| Formula | Symmetry | System | Functional | Remark | Result |
|---|---|---|---|---|---|
| tetragonal In | I4/mmm | body-centred tetragonal structure, in tension along [110], other stresses relaxed | r²SCAN | not checked against measurements; in r2SCAN the structure is unstable, or nearly so, even before it's strained; so low a stress is rough, and there may be a later peak; the functionals may not fail in the same way; earlier instabilities weren't tested; the crystal gives way abruptly | engineering tensile strain at the peak stress 2.5 % |
| additional Al atom in organosilicate glass (SiCOH) containing one CH3 group for every three Si | - | charge state 0, averaged over cells | r²SCAN | the glass is a bond-switching model | Bader charge of Al (at the start of migration) 2.21 e; net spin moment (at the start of migration) 1 μB; distance from Al to its nearest atom (at the start of migration) 1.70 Å; strain energy of the glass (at the start of migration) 9.63 eV |
| reaction MoH2Cp2* → MoHCp2* + H* on Mo(110) precovered with 4.6 NH per nm² | - | simulation cell of 1.75 nm² in the surface plane | harmonic transition-state theory on rev-vdW-DF2 | this method missed its lab check on clean surfaces' barriers; may be too fast, as any rise to the separated fragments isn't counted | log10 of the forward rate constant in s⁻¹ (200 °C) 11.8; log10 of the forward rate constant in s⁻¹ (300 °C) 12.1; log10 of the forward rate constant in s⁻¹ (400 °C) 12.3; log10 of the reaction probability per collision from the gas (300 °C, if the layer doesn't block it) 0.0 |
| OH-terminated amorphous InGaZnO4 (6.9 OH nm⁻²) | - | reaction C4H9S* + H* → BuSH at a full inhibitor layer of butanethiol (bound by BuSH + OH* → C4H9S* + H2O; 5.2 per nm²), lateral cell area: 1.16 nm² | transition-state theory on HSE06-D3(BJ)//r2SCAN+rVV10 | r2SCAN+rVV10 missed its lab check on layers' densities and losses; one patch of a glass that a learned potential made; the loss may only thin the layer; the slab has a lower form | log10 of the net rate per site in s⁻¹, ignoring competing reactions (150 °C) -6.4; log10 of the net rate per site in s⁻¹, ignoring competing reactions (250 °C) -1.8; log10 of the net rate per site in s⁻¹, ignoring competing reactions (350 °C) 1.4; log10 of the net rate per site in s⁻¹, ignoring competing reactions (450 °C) 3.4 |
| o-HfO2 | Pca21 | vacant Hf site, charge -1, spin 1/2, about C1 symmetry, nucleus: Hf with 7 O at 2.06 to 2.39 Å, 3.23 Å from the atom with the most spin | PBEsol on HSE06 geometries | the state is in doubt; the electron may be partly the host's own; the isotropic part lacks core polarization | isotropic ¹⁷⁷Hf hyperfine coupling a -5.89 MHz; axial ¹⁷⁷Hf hyperfine coupling b (A∥ = a + 2b) -0.11 MHz |
| metathesis reaction TiF4 + SiCl4 → TiClF3 + SiCl3F in the gas phase | - | - | ωB97M-V//ωB97X-D3(BJ) | not checked against measurements | reaction enthalpy at 298 K -22.2 kJ/mol; Gibbs energy of reaction at 100 °C and 1 bar -30.7 kJ/mol; Gibbs energy of reaction at 200 °C and 1 bar -32.9 kJ/mol; Gibbs energy of reaction at 300 °C and 1 bar -35.2 kJ/mol; Gibbs energy of reaction at 400 °C and 1 bar -37.4 kJ/mol |
| cubic InP | F-43m | Ga-for-P substitution, net spin moment: 3 μB for charge +1, 2 μB for charge 0 | HSE06 | the same atoms are lower as another defect; the spin is unsure; from an extrapolated curve; such barriers missed their lab check, and real ones can be far lower | classical capture barrier from the configuration-coordinate curves (electron capture at charge +1) 0.22 eV |
| wurtzite AlN co-doped with Mg (16.7% of cation sites) and Si (16.7% of cation sites) | - | (0001) thin film under +3% biaxial strain, one quasirandom Al32Mg8Si8N48 supercell | r2SCAN+rVV10 | - | effective coordination number of Al 3.9; mean bond length of Al 1.910 Å; effective coordination number of Mg 3.9; mean bond length of Mg 2.067 Å; effective coordination number of Si 3.9; mean bond length of Si 1.786 Å |
| pristine W(110) | - | surface W atom (bonded to 10 W, and to Cl of the adsorbate; level with the adsorbate-free surface's top heavy atom; one of 8 alike) beside the adsorbed product of the step MoCl4* → MoCl3* + Cl* (earlier: MoCl5 dissociates at its bond to Cl), at a coverage of 0.88/nm² | r2SCAN on r2SCAN+rVV10 geometries | the product may have lower forms | Bader charge of W (ground state) 0.10 e; Bader charge of W (with the core hole, counting its charge) -0.45 e; range of the initial-state W 4f7/2 shifts over the like atoms (highest less lowest) 0.23 eV |
| BuOH adsorbed on 4H-SiC(0001), with one OH on each top Si atom | - | 1.02 intact molecules per nm² | r2SCAN+rVV10 | an idealized termination | deformation energy of the surface 0.28 eV; deformation energy of the adsorbate 0.05 eV; interaction energy of the deformed adsorbate and surface -1.00 eV; nonlocal dispersion term of the adsorption energy -0.31 eV |
| the reaction CH2CHCH* → CHCHCH* + H* on IrAl(110) | - | - | non-spin-polarized r2SCAN+rVV10//rev-vdW-DF2 | the same calculation in rev-vdW-DF2 missed its lab check; these minima needn't be the lowest | forward barrier from the local minimum just before the transition state 0.289 eV; reverse barrier from the local minimum just after the transition state 0.359 eV |
| *H2O + *O → 2 *OH over CoSi(100) (Co/Si-terminated) | - | - | rev-vdW-DF2 | - | O-H distance in the transition state (breaking bond) 1.36 Å; H-O distance in the transition state (forming bond) 1.13 Å; magnitude of the transition state's imaginary frequency (rigid slab) 435 cm-1; net Bader charge on the adsorbate in the transition state -1.33 e; zero-point correction to the forward barrier -0.10 eV |